Simulation summary

We ran HSE06 on PbTiGeO5 [Fmmm, orthorhombic] and found that its calculated direct band gap is 4.17 eV.